Simulation summary

| formula | symmetry | system | expt. | functional | result |
|---|---|---|---|---|---|
| Mn2Ca2Ge2C | No. 12 | - | - | PBEsol | longitudinal speed of sound in a polycrystal 5.543 km/s; transverse speed of sound in a polycrystal 3.286 km/s; elastic Debye temperature 425.2 K |
| CuNi3 | No. 139 | - | - | PBEsol+DMFT | largest lasting moment of a d shell in the paramagnet 0.308 μB; largest instantaneous moment of a d shell 1.020 μB; mass enhancement of the quasiparticles 2.268 |
| HfScYMgO6 | No. 146 | - | - | PBEsol | volume 12.0 Å³/atom |
| α-Ta | - | -1.5% equibiaxial strain in (111) | unstrained Ta (Im-3m): electron–phonon coupling constant 0.65; unstrained Ta (bcc, Im-3m): resistivity 12.4 μΩ cm (291 K), resistivity 12.45 μΩ cm (298 K) | PBEsol | resistivity from phonons at 300 K (in the basal plane) 12.55 μΩ cm; resistivity from phonons at 300 K (along c) 12.43 μΩ cm; electron-phonon coupling constant λ 0.974; electrons' mean free path at 300 K 3.628 nm |